Computed values

PET-OMat-S (machine-learned potential) predicts that orthorhombic Al3 As1 Sb2 (Imm2, No. 44) has a mean atomic volume of 27.8 Å3/atom.